Calculated properties

crystal  symmetry  case  functional  electron affinity (EA) [eV]
SnZr2SiO8  I-4m2  (100) surface plane, 6.8 Å film  HSE06@PBE  4.42